Simulation summary

Crystal	Symmetry	Case	Theory	Vacuum work function [eV]
Pd2Au8Al	C2/m	(100) surface, 6.9 Å film	r²SCAN	4.94
Ti2Sn	-	(10-10) film, about 8 Å thick	vdW-DF3-opt2	4.42
TaMoFe4	-	(10-10) film, about 8 Å thick, with Ru for the outermost Fe	GGA-PBEsol	4.43
tetragonal AgRh2Sc3	P4/mmm, No. 123	(110) facet, film 9.0 angstroms in thickness	GGA-PBEsol	3.87
In3Cu2RhMg3	-	(10-10)-cut slab, ~13 Å thick, indexed on the ordered crystal's axes, outermost In replaced by Hg	GGA-PBEsol	4.18
orthorhombic CuPt2	Cmcm, No. 63	(001) facet, film 7.7 angstroms in thickness	GGA-PBEsol	5.43
half-Heusler IrTiAs	F-43m, No. 216	(110) facet, film 8.3 angstroms in thickness	GGA-PBEsol	4.26
tetragonal Ti4O5	I4/m, No. 87	(001) facet, film 6.2 angstroms in thickness	r²SCAN	1.90